First-principles data

Ca₂Ag₃AuGe₂S₄Se₄ [P2] was studied in HSE06 (remark: doubtful: the cell and its end members may not have kept one structure), where its mixing energy relative to CaAu₂GeS₂Se₂ and CaAg₂GeS₂Se₂ in the C2 structure equals 5.006 meV atom⁻¹.
Within PBEsol+D3(BJ), Ca₂AgAu₃Ge₂S₄Se₄ [P2] (remark: doubtful: it includes the strain energy of another functional's geometry) is found to have a mixing energy relative to CaAu₂GeS₂Se₂ and CaAg₂GeS₂Se₂ in the C2 structure of 7.672 meV atom⁻¹.